1. MgLa2Ni3Sb4 in #115, neutral point defect V_La, 30 atoms/cell: r2SCAN average nearest-neighbor outward relaxation at the defect site -0.024 angstrom, maximum displacement of a host atom from its unrelaxed position 0.229 angstrom
2. ScGaN2 (010) surface in #12, 6.2 Å thick layer: PBEsol (remark: doubtful: the cells may differ in a second way, such as a distortion that only some of them made, so their differences needn't come from the stated change) E_surf 2.19 J/m^2